Computed values

Compound, Space group, Case, Method, Remark, Result
V2W5, -, "(001) slab, film thickness ~14 Å, {310}-oriented with respect to the parent cubic axes, Mo in place of the outermost W", DFT (PBEsol), -, mean distance to the nearest neighbour 2.598 Å; height between the outermost atoms 12.43 Å; distance from a replaced site to the nearest atom of the rest of the film 2.467 Å
(110) tetragonal MnFe4Al3 surface, "P4/mmm, #123", t_film = 6.0 Å, DFT (PBEsol), -, mean distance to the nearest neighbour 2.397 Å; distance between the film's outermost nuclei 4.351 Å; shortest distance between two atoms 2.293 Å
Mg4Rh5Ge, P4/mmm, "(110) surface, 8.6 Å film", r2SCAN meta-GGA, -, mean distance to the nearest neighbour 2.595 Å; distance between the film's outermost nuclei 6.734 Å; shortest distance between two atoms 2.445 Å
SrAl, -, "(11-20) slab, about 9 Å thick, with tin in place of the outermost aluminum", DFT (PBEsol), -, mean distance to the nearest neighbour 2.994 Å; height between the outermost atoms 7.230 Å; distance from a replaced site to the nearest atom of the rest of the film 2.750 Å
(10-10) hexagonal WRh5 surface, "P-62m, #189", t_film = 16.3 Å, r2SCAN meta-GGA, -, mean distance to the nearest neighbour 2.644 Å; distance between the film's outermost nuclei 14.94 Å; shortest distance between two atoms 2.565 Å
(11-20) hexagonal Y2PdAs2 surface, "P63mc, #186", t_film = 8.5 Å, DFT (PBEsol), -, mean distance to the nearest neighbour 2.664 Å; distance between the film's outermost nuclei 6.686 Å; shortest distance between two atoms 2.440 Å
TiRu2Si, -, "(110) slab, about 15 Å thick, with germanium in place of the outermost silicon", DFT (PBEsol), -, mean distance to the nearest neighbour 2.536 Å; height between the outermost atoms 12.87 Å; distance from a replaced site to the nearest atom of the rest of the film 2.560 Å
BaPt4B4, I4/m, "(001) surface, 7.0 Å film", r2SCAN meta-GGA, "doubtful: the cells may differ in a second way, such as a distortion that only some of them made, so their differences needn't come from the stated change", mean distance to the nearest neighbour 2.173 Å; distance between the film's outermost nuclei 5.935 Å; shortest distance between two atoms 1.997 Å
(010) orthorhombic SrLa7 surface, "Immm, #71", t_film = 11.4 Å, r2SCAN meta-GGA, -, mean distance to the nearest neighbour 3.514 Å; distance between the film's outermost nuclei 10.38 Å; shortest distance between two atoms 3.376 Å
(001) monoclinic IrBi2 surface, "C2/m, #12", t_film = 17.5 Å, DFT (PBEsol), -, mean distance to the nearest neighbour 2.742 Å; distance between the film's outermost nuclei 15.31 Å; shortest distance between two atoms 2.681 Å
monoclinic TaPt2SSe5, "Cm, #8", "nanosheet, 2-layer", r2SCAN+D3(BJ), -, mean distance to the nearest neighbour 2.466 Å; height between the outermost atoms 9.446 Å; mean spacing of the layers 5.948 Å
(10-11) rhombohedral Pd2Te3 surface, "R-3m, #166", t_film = 14.3 Å, r2SCAN meta-GGA, -, mean distance to the nearest neighbour 2.635 Å; distance between the film's outermost nuclei 13.37 Å; shortest distance between two atoms 2.593 Å
(10-10) trigonal TiNb2Ru3 surface, "P-3m1, #164", t_film = 7.6 Å, r2SCAN meta-GGA, -, mean distance to the nearest neighbour 2.547 Å; distance between the film's outermost nuclei 6.213 Å; shortest distance between two atoms 2.470 Å
(100) tetragonal CaAu2GaAl surface, "I-4m2, #119", t_film = 6.2 Å, r2SCAN meta-GGA, -, mean distance to the nearest neighbour 2.660 Å; distance between the film's outermost nuclei 4.418 Å; shortest distance between two atoms 2.512 Å
(100) orthorhombic PtAu surface, "Cmmm, #65", t_film = 6.9 Å, r2SCAN meta-GGA, -, mean distance to the nearest neighbour 2.679 Å; distance between the film's outermost nuclei 5.618 Å; shortest distance between two atoms 2.580 Å
(001) cubic CaMnF6 surface, "Fm-3m, #225", t_film = 8.1 Å, HSE06 hybrid DFT, -, mean distance to the nearest neighbour 1.848 Å; distance between the film's outermost nuclei 7.827 Å; shortest distance between two atoms 1.729 Å
(101) tetragonal Ti3Sb surface, "I4/mcm, #140", t_film = 4.6 Å, r2SCAN meta-GGA, -, mean distance to the nearest neighbour 2.665 Å; distance between the film's outermost nuclei 3.229 Å; shortest distance between two atoms 2.550 Å
(100) orthorhombic CaPtPdGa5 surface, "Imm2, #44", t_film = 9.8 Å, r2SCAN meta-GGA, -, mean distance to the nearest neighbour 2.567 Å; distance between the film's outermost nuclei 9.163 Å; shortest distance between two atoms 2.417 Å
monoclinic Pt3TeS2Se3, "Cm, #8", "nanosheet, 3-layer", r2SCAN+D3(BJ), -, mean distance to the nearest neighbour 2.469 Å; height between the outermost atoms 13.59 Å; mean spacing of the layers 5.388 Å
(100) tetragonal Tl2ZnSiTe4 surface, "I-42m, #121", t_film = 12.5 Å, HSE06 hybrid DFT, -, mean distance to the nearest neighbour 2.770 Å; distance between the film's outermost nuclei 11.30 Å; shortest distance between two atoms 2.507 Å
lanthanum monoxide, -, "(110) slab, about 10 Å thick, with erbium in place of the outermost lanthanum", DFT (PBEsol), -, mean distance to the nearest neighbour 2.218 Å; height between the outermost atoms 8.570 Å; distance from a replaced site to the nearest atom of the rest of the film 2.119 Å
(110) tetragonal Ni4ZnAl3 surface, "P4/mmm, #123", t_film = 10.1 Å, r2SCAN meta-GGA, -, mean distance to the nearest neighbour 2.428 Å; distance between the film's outermost nuclei 8.258 Å; shortest distance between two atoms 2.355 Å
rhombohedral niobium disulfide, "R3m, #160", "nanosheet, 1L nanosheet", r2SCAN+D3(BJ), -, mean distance to the nearest neighbour 2.476 Å; height between the outermost atoms 3.048 Å; lattice constant a 3.380 Å
(100) monoclinic Sr2In2Al surface, "C2/m, #12", t_film = 10.4 Å, r2SCAN meta-GGA, -, mean distance to the nearest neighbour 3.033 Å; distance between the film's outermost nuclei 9.279 Å; shortest distance between two atoms 2.686 Å
(11-20) trigonal InAuCuBi surface, "P3m1, #156", t_film = 4.3 Å, r2SCAN meta-GGA, -, mean distance to the nearest neighbour 2.640 Å; distance between the film's outermost nuclei 2.535 Å; shortest distance between two atoms 2.630 Å
AgZnTe2, -, "(110) slab, about 9 Å thick, with sulfur in place of the outermost tellurium", DFT (PBEsol), -, mean distance to the nearest neighbour 2.455 Å; height between the outermost atoms 7.029 Å; distance from a replaced site to the nearest atom of the rest of the film 2.240 Å
(001) monoclinic Ag4ZnIn2 surface, "C2/m, #12", t_film = 14.6 Å, r2SCAN meta-GGA, -, mean distance to the nearest neighbour 2.748 Å; distance between the film's outermost nuclei 12.32 Å; shortest distance between two atoms 2.673 Å
(110) tetragonal V5MoMn4 surface, "P4/mmm, #123", t_film = 8.1 Å, r2SCAN meta-GGA, -, mean distance to the nearest neighbour 2.403 Å; distance between the film's outermost nuclei 6.553 Å; shortest distance between two atoms 2.313 Å
(11-20) trigonal RbNaTeBr6 surface, "P312, #149", t_film = 11.0 Å, DFT (PBEsol), -, mean distance to the nearest neighbour 2.753 Å; distance between the film's outermost nuclei 10.56 Å; shortest distance between two atoms 2.542 Å
(110) monoclinic Cu7Al3 surface, "C2/m, #12", t_film = 7.1 Å, DFT (PBEsol), -, mean distance to the nearest neighbour 2.462 Å; distance between the film's outermost nuclei 6.333 Å; shortest distance between two atoms 2.335 Å
(001) orthorhombic CaIrGa4 surface, "Pmma, #51", t_film = 20.7 Å, r2SCAN meta-GGA, -, mean distance to the nearest neighbour 2.608 Å; distance between the film's outermost nuclei 19.05 Å; shortest distance between two atoms 2.375 Å
(11-20) trigonal BaCuTeO6 surface, "P312, #149", t_film = 5.1 Å, r2SCAN meta-GGA, -, mean distance to the nearest neighbour 1.901 Å; distance between the film's outermost nuclei 4.120 Å; shortest distance between two atoms 1.728 Å